Computed values

[DFT (PBE)] RbCd4As3 (space group P4/mmm, no. 123): theoretical band gap = 0.00 eV
[DFT (PBEsol)] (001) rock-salt zirconium carbide surface, t_film = 9.4 Å: theoretical band gap = 0.00 eV
[DFT (PBE)] Pd2TeSe3 (space group P21, no. 4): theoretical band gap = 0.46 eV
[revPBE+D3(BJ)] (100) Al3P2As surface (space group Imm2, no. 44), t_film = 3.9 Å: theoretical band gap = 2.22 eV